{"compound": "tetragonal LaOCl", "space_group": "P4/nmm", "system": "S at the Cl position, sublattice concentration 1/16", "method": "DFT-PBEsol", "total magnetic moment per cell [μ_B]": 1, "highest spin magnetic moment among all atomic sites [μ_B]": 0.626}